{"formula": "Ge5Si3", "sg": "P-4m2", "xc": "r2SCAN", "cell parameter a [Å]": 3.949, "unit-cell parameter c [Å]": 11.14, "ρ [g/cm³]": 4.277, "avg. NN distance rNN [Å]": 2.408}